First-principles data

- Al2B2PN3 (space group Pm, no. 6): PBE+D3(BJ) (remark: doubtful) electronic DOS in a window of about ±0.4 eV centered on the Fermi energy 0.149 states/eV per atom
- Mo6CoNiB6 (space group C2/m, no. 12): DFT-r2SCAN electronic DOS in a window of about ±0.4 eV centered on the Fermi energy 0.389 states/eV per atom, excess enthalpy over a mechanical mixture of Cmcm Mo3CoB3 and Cmcm Mo3NiB3 -2.445 meV atom⁻¹
- Ni2Pt2GeSi3 (space group Pm, no. 6): DFT-PBE electronic DOS in a window of about ±0.4 eV centered on the Fermi energy 0.315 states/eV per atom, excess enthalpy over a mechanical mixture of Pm Ni4GeSi3 and Pm Pt4GeSi3 6.247 meV atom⁻¹
- ZrTiGe2Si2 (space group C2, no. 5), Al-for-Si substitution (Al_Si) (10-fold site), x_Al = 25%: DFT-PBE electronic DOS in a window of about ±0.4 eV centered on the Fermi energy 0.448 states/eV per atom
- TiSnTaS6 (space group P3m1), neutral Ti vacancy, 36-atom cell: DFT-PBEsol electronic DOS in a window of about ±0.4 eV centered on the Fermi energy 0.387 states/eV per atom
- Ca3Ag (space group Pm-3m): DFT-PBE (remark: doubtful) electronic DOS in a window of about ±0.4 eV centered on the Fermi energy 0.959 states/eV per atom
- Hf5ZrC6 (space group C2/m, no. 12), neutral vacant C site (Va_C) (next to 4 Hf and 2 Zr), 24-atom host supercell: optB88-vdW electronic DOS in a window of about ±0.4 eV centered on the Fermi energy 0.206 states/eV per atom
- CuGaTe2 (copper gallium telluride) (space group R3m, no. 160): revPBE (remark: doubtful: the average over energy may be far from the value at the Fermi level itself, and can even change the other way) electronic DOS in a window of about ±0.4 eV centered on the Fermi energy 0.189 states/eV per atom
- BiVC2 (space group P3m1, no. 156): DFT (LDA) electronic DOS in a window of about ±0.4 eV centered on the Fermi energy 0.473 states/eV per atom
- RuIrBr6 (space group P-31m, no. 162), neutral vacant Br site (Va_Br), 24-atom host supercell: r2SCAN+D3(BJ) electronic DOS in a window of about ±0.4 eV centered on the Fermi energy 0.440 states/eV per atom
- In2CO (space group R3m, no. 160), neutral vacant C site (Va_C), 28-atom host supercell: vdW-DF-cx electronic DOS in a window of about ±0.4 eV centered on the Fermi energy 0.154 states/eV per atom
- Ag2Cr3Se5STe (space group P31m, no. 157): DFT-r2SCAN (remark: doubtful) electronic DOS in a window of about ±0.4 eV centered on the Fermi energy 0.431 states/eV per atom, spin polarization ratio near the Fermi energy 63.64 %